First-principles data

At the r2SCAN level, Co6Zn2CN (P4/mmm) shows a partial DOS of Co 3d states at E_F per eV and Co atom of 0.72, a partial DOS of Zn 3d states at E_F per eV and Zn atom of 0.014, a partial DOS of C 2p states at E_F per eV and C atom of 0.15 and a partial DOS of N 2p states at E_F per eV and N atom of 0.10. According to r2SCAN, Fe2ZrIn (Pmma) has a partial DOS of Fe 3d states at E_F per eV and Fe atom of 0.49, a partial DOS of Zr 4d states at E_F per eV and Zr atom of 0.62, a partial DOS of In 5s states at E_F per eV and In atom of 0.034 and a partial DOS of In 5p states at E_F per eV and In atom of 0.27. At the r2SCAN level, ordered Ta0.1Nb0.9 (#123) shows a partial DOS of Ta 5d states at E_F per eV and Ta atom of 1.16 and a partial DOS of Nb 4d states at E_F per eV and Nb atom of 1.19. At the r2SCAN+rVV10 level, Pt5IrSe12 (#12) shows a partial DOS of Pt 5d states at E_F per eV and Pt atom of 0.086, a partial DOS of Ir 5d states at E_F per eV and Ir atom of 0.40 and a partial DOS of Se 4p states at E_F per eV and Se atom of 0.25. At the r2SCAN level, YPdGe (Imm2) shows a partial DOS of Y 4d states at E_F per eV and Y atom of 0.42, a partial DOS of Pd 4d states at E_F per eV and Pd atom of 0.21, a partial DOS of Ge 4s states at E_F per eV and Ge atom of 0.016 and a partial DOS of Ge 4p states at E_F per eV and Ge atom of 0.38. According to r2SCAN, Sr2Ni3IrGe4 (#115) has a partial DOS of Sr 4d states at E_F per eV and Sr atom of 0.38, a partial DOS of Ni 3d states at E_F per eV and Ni atom of 0.49, a partial DOS of Ir 5d states at E_F per eV and Ir atom of 0.62, a partial DOS of Ge 4s states at E_F per eV and Ge atom of 0.031 and a partial DOS of Ge 4p states at E_F per eV and Ge atom of 0.37. At the r2SCAN level, Ca6CuAg2 (#71) shows a partial DOS of Ca 3d states at E_F per eV and Ca atom of 0.69, a partial DOS of Cu 3d states at E_F per eV and Cu atom of 0.049 and a partial DOS of Ag 4d states at E_F per eV and Ag atom of 0.025. According to r2SCAN, Ba2Pd5In4 (Fmmm) has a partial DOS of Ba 5d states at E_F per eV and Ba atom of 0.38, a partial DOS of Pd 4d states at E_F per eV and Pd atom of 0.28, a partial DOS of In 5s states at E_F per eV and In atom of 0.062 and a partial DOS of In 5p states at E_F per eV and In atom of 0.47. At the r2SCAN level, KMnTc2O8 (#164) shows a partial DOS of Mn 3d states at E_F per eV and Mn atom of 0.33, a partial DOS of Tc 4d states at E_F per eV and Tc atom of 1.21 and a partial DOS of O 2p states at E_F per eV and O atom of 0.26. According to r2SCAN, Mg6Rh5Ga (#71) has a partial DOS of Rh 4d states at E_F per eV and Rh atom of 0.32, a partial DOS of Ga 4s states at E_F per eV and Ga atom of 0.073 and a partial DOS of Ga 4p states at E_F per eV and Ga atom of 0.40. According to r2SCAN, Hf2PTe (#194) has a partial DOS of Hf 5d states at E_F per eV and Hf atom of 0.55, a partial DOS of P 3p states at E_F per eV and P atom of 0.047, a partial DOS of Te 5s states at E_F per eV and Te atom of 0.014 and a partial DOS of Te 5p states at E_F per eV and Te atom of 0.10. At the r2SCAN+rVV10 level, BaPd2InSb (P4/nmm) shows a partial DOS of Ba 5d states at E_F per eV and Ba atom of 0.29, a partial DOS of Pd 4d states at E_F per eV and Pd atom of 0.17, a partial DOS of In 5s states at E_F per eV and In atom of 0.044, a partial DOS of In 5p states at E_F per eV and In atom of 0.47, a partial DOS of Sb 5s states at E_F per eV and Sb atom of 0.039 and a partial DOS of Sb 5p states at E_F per eV and Sb atom of 0.40. According to r2SCAN, Ba4GaO (#31) has a partial DOS of Ba 5d states at E_F per eV and Ba atom of 0.45, a partial DOS of Ga 4s states at E_F per eV and Ga atom of 0.020, a partial DOS of Ga 4p states at E_F per eV and Ga atom of 1.08 and a partial DOS of O 2p states at E_F per eV and O atom of 0.027. At the r2SCAN level, AmAu4 (I4/mmm) shows a partial DOS of Am 6d states at E_F per eV and Am atom of 0.53, a partial DOS of Am 5f states at E_F per eV and Am atom of 0.95 and a partial DOS of Au 5d states at E_F per eV and Au atom of 0.079. At the r2SCAN level, MgHf3Pd12 (#123) shows a partial DOS of Hf 5d states at E_F per eV and Hf atom of 0.31 and a partial DOS of Pd 4d states at E_F per eV and Pd atom of 0.18. According to r2SCAN+U, MnAl2AsO8 (Cmmm) has a partial DOS of Mn 3d states at E_F per eV and Mn atom of 0.12, a partial DOS of Al 3p states at E_F per eV and Al atom of 0.005, a partial DOS of As 4s states at E_F per eV and As atom of 0.001, a partial DOS of As 4p states at E_F per eV and As atom of 0.005 and a partial DOS of O 2p states at E_F per eV and O atom of 0.36.